DFT results

Task: estimate the LDA result for a 3-layer stack of WS2 in AbA CaC AbA stacking (sites lettered from the bottom, anions in capitals, doped by two symmetric gates, carriers at 300 K, atoms held fixed, steps are vacuum above minus below, each extrapolated to the plane midway between the outermost atoms) (remark: the same calculation in r2SCAN+rVV10 missed its lab check).
Answer: electrostatic potential step at p = 3×10¹³ cm⁻² 0.0 mV, electrostatic potential step at p = 1×10¹³ cm⁻² 0.0 mV, electrostatic potential step at p = 0.3×10¹³ cm⁻² 0.0 mV, electrostatic potential step without doping 0.0 mV, potential step at an electron density of 0.3×10¹³ cm⁻² 0.0 mV and potential step at an electron density of 1×10¹³ cm⁻² 0.0 mV